Within PBEsol on rescaled r²SCAN geometries, a freestanding 0.62 nm (111) film of NiSi₂ in Fm3̄m (6 atomic planes, both sides ending in Si 0.78 Å above the adjacent Ni plane as cut, ordered H overlayer adsorbed on the upper side at 8 atoms nm⁻², current in the [12̄1] direction at 300 K) (remark: not checked against measurements; for the clean film: a slightly lower magnetic state may exist) is found to have a fraction of the adsorbate-free film's ballistic conductance along the same lattice direction of 0.942.

A freestanding 1.11 nm (111) film of Ir in Fm3̄m (slab of 5 atomic layers, ordered F adlayer (7.8 atoms/nm²) on the top surface, 300 K, transport along [101̄]) was studied in r2SCAN (remark: not checked against measurements; for the clean film: its moments are unsure), where its fraction of the adsorbate-free film's ballistic conductance along the same lattice direction equals 0.797.

Within r2SCAN, a freestanding 1.76 nm (111) film of Rh in Fm3̄m (slab of 8 atomic layers, ordered N adlayer (8 atoms/nm²) on the top surface, 300 K, transport along [12̄1]) (remark: not checked against measurements; magnetic here, unlike the bulk, perhaps spuriously; functionals differ widely on its moments; the adsorbed layer is unstable against desorbing as molecules; for the clean film: the relaxation wasn't fully converged; for the clean film: its moments are unsure) is found to have a fraction of the adsorbate-free film's ballistic conductance along the same lattice direction of 0.886.

A freestanding 1.1 nm (100) film of Mo in Im3̄m (slab of 7 atomic layers, ordered F adlayer (10.1 atoms/nm²) on the top surface, 300 K, transport along [001]) was studied in PBEsol on rescaled r²SCAN geometries (remark: not checked against measurements; for the clean film: functionals differ widely on its moments), where its fraction of the adsorbate-free film's ballistic conductance along the same lattice direction equals 0.855.